{"formula": "FrCdCl3", "sg": "No. 221", "case": "Li atom occupying a Cd lattice site (LiCd), 1 in every 8 substituted", "xc": "r2SCAN+rVV10", "ΔE_sub [eV]": 0.78}
{"formula": "MnGaGe", "sg": "No. 129", "case": "vanadium atom occupying a Ga lattice site, 1 in every 8 substituted", "xc": "MACE-MPA-0 (machine-learned potential)", "ΔE_sub [eV]": 0.18}
{"formula": "pyrite-type PdF2", "case": "In atom occupying a Pd lattice site (InPd), 1 in every 8 substituted", "xc": "PET-OMAD-S (machine-learned potential)", "ΔE_sub [eV]": -3.76}
{"formula": "VW2MoSi8", "sg": "P4/mmm", "case": "Ge substituting for Si (next to 5 Si, 4 V and 1 W), 1 in 32", "xc": "r2SCAN+D3(BJ)", "ΔE_sub [eV]": 0.68}
{"formula": "SrAgZnSi2", "sg": "No. 119", "case": "In atom occupying a Zn lattice site (InZn), 1 in every 5 substituted", "xc": "DFT (r2SCAN)", "ΔE_sub [eV]": 0.31}
{"formula": "YB6", "sg": "No. 221", "case": "Ba atom occupying an Y lattice site (BaY), 1 in every 4 substituted", "xc": "DFT-PBEsol", "ΔE_sub [eV]": -0.30}
{"formula": "Ca2MgPd3As4", "sg": "No. 115", "case": "Pt atom occupying a Pd lattice site (PtPd) (4-fold site), 1 in every 12 substituted", "xc": "DFT (r2SCAN)", "ΔE_sub [eV]": 0.03}
{"formula": "SnSi3CGe3", "sg": "No. 38", "case": "Bi atom occupying a Si lattice site (BiSi) (4-fold site), 1 in every 12 substituted", "xc": "DFT-PBEsol", "ΔE_sub [eV]": -0.16}
{"formula": "Y5Sn3", "sg": "No. 193", "case": "Lu atom occupying an Y lattice site (LuY) (15-fold site), 1 in every 20 substituted", "xc": "DFT (r2SCAN)", "ΔE_sub [eV]": 0.29}
{"formula": "In3Ga2N5", "sg": "I-4m2", "case": "P substituting for N (next to 4 Ga), 1 in 25", "xc": "AM05", "remark": "doubtful: it includes the strain energy of another functional's geometry", "ΔE_sub [eV]": 1.31}
{"formula": "Rh2O3(II)-type Fe2O3", "sg": "Pbcn", "case": "Si substituting for O (site 1 of 2), 1 in 24", "xc": "hybrid DFT (HSE06)", "remark": "doubtful: it includes the strain energy of another functional's geometry", "ΔE_sub [eV]": 1.11}
{"formula": "Rb2ZnAsH", "sg": "No. 11", "case": "Al atom occupying a Zn lattice site (AlZn), 1 in every 6 substituted", "xc": "DFT (r2SCAN)", "ΔE_sub [eV]": 0.51}
{"formula": "Ca4OCl6", "sg": "P63mc", "case": "S substituting for O, 1 in 4", "xc": "DFT (LDA)", "remark": "doubtful: it includes the strain energy of another functional's geometry", "ΔE_sub [eV]": 3.99}
{"formula": "Ba5Ag", "sg": "No. 123", "case": "Pt atom occupying an Ag lattice site (PtAg), 1 in every 4 substituted", "xc": "SevenNet-l3i5 (machine-learned potential)", "remark": "doubtful: it relaxed to a cell whose proportions differ from the given one's by over 8%", "ΔE_sub [eV]": -1.06}
{"formula": "rhombohedral Bi2Se3", "case": "Y atom occupying a Bi lattice site (YBi), 1 in every 14 substituted", "xc": "hybrid DFT (HSE06)", "remark": "doubtful: it includes the strain energy of another functional's geometry", "ΔE_sub [eV]": -4.37}
{"formula": "RbZn2BO3Br2", "sg": "R32", "case": "Cl substituting for Br, 1 in 8", "xc": "DFT (LDA)", "remark": "doubtful: it includes the strain energy of another functional's geometry", "ΔE_sub [eV]": -0.24}